* C-type yttrium oxide, vacancy–N defect pair (VO–NO), in its lowest form at each charge: hybrid DFT (HSE06) (remark: the supercell may bias an open shell's anisotropy; its two charges lie on unlike sites or axes; not checked against measurements) defect level E(0/-1) − E_v, hydrostatic strain with ΔV/V₀ = -1.5% 4.571 eV, defect level E(0/-1) − E_v, hydrostatic strain with ΔV/V₀ = +1.5% 4.528 eV, charge transition level ε(0/-1) relative to the VBM at -2% biaxial strain in the (001) plane, most favorable defect orientation 4.554 eV, charge transition level ε(0/-1) relative to the VBM at +2% biaxial strain in the (001) plane, most favorable defect orientation 4.449 eV, (0/-1) charge transition level above the VBM at -1% strain under uniaxial stress along [110], most favorable defect orientation 4.553 eV, (0/-1) charge transition level above the VBM at +1% strain under uniaxial stress along [110], most favorable defect orientation 4.538 eV